Calculated properties

According to DFT (r2SCAN), Ba3SeF3 [R-3] has a length of lattice vector a of 7.767 Å and a c-axis lattice parameter of 22.41 Å.
At the hybrid DFT (HSE06) level, In at the Ge position in thortveitite-type Sc2Ge2O7 (1 out of 6) shows a length of lattice vector a of 6.478 Å, a unit-cell edge length b of 8.871 Å, a c-axis lattice parameter of 5.078 Å, an average nearest-neighbor distance at the 4-coordinate dopant site of 2.008 Å and a relative change in mean atomic volume of 3.722 %.
At the DFT (r2SCAN) level, monoclinic GaIn5N6 [No. 3] shows a length of lattice vector a of 4.921 Å, a unit-cell edge length b of 4.921 Å and a c-axis lattice parameter of 7.768 Å.
At the DFT (r2SCAN) level, orthorhombic Sc2CaSiN4 [No. 63] shows a length of lattice vector a of 3.125 Å, a unit-cell edge length b of 11.00 Å and a c-axis lattice parameter of 11.00 Å.
According to DFT (PBEsol), PuPt2Si2 [Cmme] (remark: not the ground state) has a length of lattice vector a of 5.887 Å, a unit-cell edge length b of 5.918 Å and a c-axis lattice parameter of 9.801 Å.
According to DFT (r2SCAN), Ag at the Cu position in orthorhombic CdCu2GeSe2Te2 [No. 42] (25% Ag-doped) has a length of lattice vector a of 8.512 Å, a unit-cell edge length b of 8.595 Å, a c-axis lattice parameter of 11.64 Å, an average nearest-neighbor distance at the 4-coordinate dopant site of 2.677 Å and a relative change in mean atomic volume of 3.120 %.
According to DFT (r2SCAN), monoclinic Mo3V3B4 [No. 5] has a length of lattice vector a of 8.244 Å, a unit-cell edge length b of 8.264 Å and a c-axis lattice parameter of 3.095 Å.
According to DFT (r2SCAN), Mg2La3In4 [C2/m] has a length of lattice vector a of 11.78 Å, a unit-cell edge length b of 4.979 Å, a c-axis lattice parameter of 9.541 Å, a mass per unit volume of 5.930 g/cc, a mean nearest-neighbour (NN) spacing of 3.039 Å and a β (conventional cell) of 112.3 deg.
At the r2SCAN+D3(BJ) level, tetragonal SnS2 [No. 137] shows a length of lattice vector a of 3.758 Å, a c-axis lattice parameter of 11.00 Å, a mass per unit volume of 3.909 g/cc, a mean nearest-neighbour (NN) spacing of 2.414 Å and a mean S–neighbor distance (2 nearest neighbors) of 2.414 Å. Experiment gives SnS2 (berndtite, P-3m1) a density of 4.5 g/cm³ (synthetic).
According to DFT (r2SCAN), Mg at the Ca position in cubic FeCaSrBaO6 [No. 216] (1 out of 4) has a length of lattice vector a of 8.078 Å, an average nearest-neighbor distance at the 6-coordinate dopant site of 2.126 Å and a relative change in mean atomic volume of -2.271 %.
According to rev-vdW-DF2, Nb3SnS8 [Cm] has a length of lattice vector a of 5.882 Å, a unit-cell edge length b of 3.396 Å, a c-axis lattice parameter of 24.13 Å, a mass per unit volume of 4.519 g/cc, a mean nearest-neighbour (NN) spacing of 2.509 Å and a mean Sn–neighbor distance (6 nearest neighbors) of 2.564 Å.
According to hybrid DFT (HSE06), Se substituting for F in Pb2SO4F2 [C2/c] (1 in 8) has a length of lattice vector a of 14.82 Å, a unit-cell edge length b of 4.617 Å, a c-axis lattice parameter of 8.796 Å, an average nearest-neighbor distance at the 4-coordinate dopant site of 2.967 Å and a relative change in mean atomic volume of 8.909 %.
According to DFT (r2SCAN), Mg9In4 [I4/m] has a length of lattice vector a of 11.39 Å and a c-axis lattice parameter of 4.511 Å.
At the DFT (r2SCAN) level, Nb at the Cu position in L12 CuAu3 (1 out of 8) shows a length of lattice vector a of 4.030 Å, an average nearest-neighbor distance at the 12-coordinate dopant site of 2.866 Å and a relative change in mean atomic volume of 1.336 %.
At the DFT (r2SCAN) level, Hf substituting for Nb in TiNbGaC [P-6m2] (1 in 8) shows a length of lattice vector a of 3.098 Å, a c-axis lattice parameter of 13.54 Å, an average nearest-neighbor distance at the 3-coordinate dopant site of 2.245 Å and a relative change in mean atomic volume of 0.816 %.
According to DFT (PBEsol), Ti at the Pu position in tetragonal Ga6Pu [No. 125] (1 out of 4) (remark: not the ground state) has a length of lattice vector a of 5.800 Å, a c-axis lattice parameter of 7.524 Å, an average nearest-neighbor distance at the 12-coordinate dopant site of 3.058 Å and a relative change in mean atomic volume of -2.249 %.